Computed values

Within transition-state theory on PBEsol, a single Co adatom on Cu(100) with 0.25 ML W substituted into the top layer (remark: not checked against measurements; a lower site may have been missed; the adatom is metastable, as it's lower once it enters or rearranges the surface; the adatom is partly embedded, or the surface buckles under it; the added element's arrangement is assumed; the prefactor is assumed, and may be tenfold off) is found to have an exchange rate per path with a surface atom at 25 °C of 56 s⁻¹, an exchange rate per path with a surface atom at 100 °C of 8600 s⁻¹, an exchange rate per path with a surface atom at 250 °C of 2.6e+06 s⁻¹ and an exchange rate per path with a surface atom at 400 °C of 6.3e+07 s⁻¹.